crystal & method & remark & result \\
\hline
gas-phase reaction ZnF2 → ZnF + F & ωB97M(2)//PBE0-D3(BJ) & - & enthalpy of reaction at 298 K 497.4 kJ mol⁻¹ \\
SiH$_{2}$(CH$_{3}$)$_{2}$ + SiH$_{2}$ → CH$_{3}$SiH(CH$_{3}$)SiH$_{3}$ (insertion, gas phase) & PBE0-D3(BJ)//ωB97X-D3(BJ) & the same calculation in ωB97M-V missed its lab check on activation energies; a lower saddle may exist & H(TS) − ΣH(isolated starting reactants) at 298 K for step 2 of 2 on the singlet path -87.8 kJ mol⁻¹ \\